First-principles data

Within r²SCAN, the 12 non-hydroxyl O atoms (those within 4 Å of the defect) at interstitial H (charge +1; as a hydroxyl; nearest metals Zn at 2.4 Å, Zn at 2.4 Å, Zn at 2.6 Å, Zn at 2.7 Å and Zn at 2.7 Å) in amorphous indium zinc oxide with an atomic In:Zn ratio of 1:5 (remark: not checked against measurements; a learned potential made the glass; without the cell's charged background, about 0.2 eV higher per unit of positive charge) is found to have an average initial-state O 1s core-level binding energy shift relative to the same atoms in the defect-free structure of 0.15 eV.
O vacancy in the vicinity of the a-InGaZn4O7/a-HfO2 interface (2.0 Å into the amorphous InGaZn4O7 from interface 2, total charge +1, reaction: H in the O vacancy → the vacancy + H on a nearby anion) was studied in r2SCAN + harmonic transition-state theory (remark: one path at one site in one model; may include a change elsewhere in the stack; only H's modes are counted; no tunnelling; not checked against measurements), where its KIE (k_H/k_D) of the forward reaction at 125 °C equals 2.0, its KIE (k_H/k_D) of the forward reaction at 400 °C equals 1.6, its KIE (k_H/k_D) of the reverse reaction at 125 °C equals 4.6 and its KIE (k_H/k_D) of the reverse reaction at 400 °C equals 2.5.
An O atom (of a hydroxyl; neighbours Ga at 2.12 Å (which has 5 O), In at 2.23 Å (5 O), In at 2.25 Å (5 O); H at 0.989 Å; 0.99 Å from the defect) at interstitial H (charge +1; as a hydroxyl; nearest metals In at 2.4 Å, Ga at 2.6 Å, In at 2.7 Å, In at 2.9 Å and Ga at 3.2 Å) in amorphous indium gallium oxide with an atomic In:Ga ratio of 3:1 was studied in HSE06 on r2SCAN geometries (remark: such values missed their lab check; a learned potential made the glass), where its C_Q(¹⁷O) equals -4.17 MHz and its electric field gradient asymmetry parameter equals 0.44.
Within DD-PBE0, the nitrogen-on-oxygen substitutional defect in amorphous indium-gallium-zinc oxide (In:Ga:Zn molar ratio of 1:2:1) (at an O site originally bonded to Zn at 1.87 Å, Zn at 1.91 Å, In at 1.99 Å) (remark: a learned potential made the glass; not checked against measurements, and a related check on crystals missed; a single hole may be bound too weakly; one site in one model; includes a lasting rearrangement of the glass) is found to have an E_c − ε(+1/0) of 1.53 eV, an E_c − ε(0/-1) of 1.15 eV, an ε(+1/0) − E_v of 2.41 eV and an ε(0/-1) − E_v of 2.79 eV.
wurtzite GaN co-doped with Mg on 8.33% of cation sites and O on 8.33% of anion sites (stress-free, one quasi-random Ga44Mg4N44O4 cell) was studied in PBEsol (remark: the same calculation in r2SCAN+rVV10 missed its lab check), where its electronic dielectric constant in the basal plane equals 5.65 and its ε_∞,∥ equals 5.82.
Within r²SCAN, a freestanding (110) thin film (t = 0.68 nm) of iridium (Ir) (Fm-3m, no. 225) (5 atomic layers, with 9.5 Cl atoms/nm² adsorbed in an ordered layer on the top face, 300 K, current along [001]) (remark: not checked against measurements; magnetic here, unlike the bulk, perhaps spuriously; functionals differ widely on its moments; the adsorbed atoms are so close that they probably repel and overlap) is found to have a ballistic conductance per unit width for a Fermi level shift of -0.2 eV of 9.38 G₀/nm, a ballistic conductance per unit width for a Fermi level shift of -0.1 eV of 8.87 G₀/nm, a ballistic conductance per unit width for a Fermi level shift of +0.1 eV of 9.61 G₀/nm and a ballistic conductance per unit width for a Fermi level shift of +0.2 eV of 10.1 G₀/nm.
An N atom (in C2H6N; bonded to 2 C, and to Ti of the surface) of the adsorbed product of the step HfCp(NMe2)3 → Hf(C5H5)(NMe2)2* + NMe2* on bare (100) face of TiN (coverage 0.86 per nm²) was studied in r2SCAN ΔSCF on r2SCAN+rVV10 geometries (remark: not checked against measurements; the program warned about the relaxation's electronic state; the product may have lower forms; the hole is probably overscreened in this small cell), where its ΔE_B(N 1s) relative to gas-phase CpHf(NMe2)3 (N bound to 2 C and Hf), with Φ of the adsorbate-free surface added to the adsorbate's E_B equals -2.28 eV and its final-state (screening) part of the N 1s shift (relative to N bonded to 2 C and Hf in gaseous HfCp(NMe2)3, after adding the adsorbate-free surface's work function) equals -1.97 eV.
The Ta_Cu-C_i pair in copper (Cu) (Fm-3m, no. 225) (108-site supercell) was studied in PBEsol on rescaled r2SCAN geometries (remark: not checked against measurements), where its binding energy (most stable structure identified, positive for attraction and negative for repulsion) equals 0.833 eV.
Within harmonic transition-state theory on r2SCAN+rVV10//rev-vdW-DF2, the reaction Ru(C2H5)Cp(CO)2* + H* → Ru(C2H5)(CO)2* + CpH* on Ru(0001) precovered with 10.1 H per nm² (1.59 nm² cell) (remark: the same calculation in rev-vdW-DF2 missed its lab check on clean surfaces' barriers; the layer rearranges into a higher form than its reference, and a lower one may exist; the search may have missed a lower arrangement of the layer; a lower path, on which other bonds change too, may exist; only an estimate, as no saddle converged; may be too fast, as any rise to the separated fragments isn't counted) is found to have a log10 of the forward rate constant in site⁻¹ s⁻¹ at 200 °C and unit coverages of -12.1, a log10 of the forward rate constant in site⁻¹ s⁻¹ at 300 °C and unit coverages of -7.6 and a log10 of the forward rate constant in site⁻¹ s⁻¹ at 400 °C and unit coverages of -4.4.
Within r2SCAN+rVV10, the removal of one surface atom as PtCl4(g) on Pt(110) slab, initially bare, with Cl surface coverage of 18.4 atoms per square nanometre (0.87 nm² cell) (remark: not checked against measurements; a rebuilt layer, which a real surface needn't reach; an upper bound) is found to have a lowest-energy removal cost among the sites examined, any ligands taken off the surface of 4.00 eV.
Within LAK on r2SCAN geometries, an O atom (bonded to 1 In, 1 Ga and 3 Zn at 1.86 to 2.49 Å) in amorphous In-Ga-Zn oxide (In:Ga:Zn = 2:1:2) (defect-free, quenched sample 4) (remark: such values missed their lab check; a learned potential made the glass; the sign means little, as η is near 1) is found to have a C_Q(¹⁷O) of -1.61 MHz.
Within LAK on r2SCAN geometries, a Zn atom (bonded to 4 O; 3.96 Å from the defect) at an O vacancy (charge 0; the missing O was bonded to 1 In, 1 Ga and 1 Zn; nearest metals Zn at 1.5 Å, Ga at 1.7 Å, In at 2.1 Å, Ga at 2.9 Å and Zn at 3.5 Å) in a-InGaZnO (In:Ga:Zn = 2:1:1) (remark: such values missed their lab check; a learned potential made the glass) is found to have a C_Q(⁶⁷Zn) of -22.9 MHz.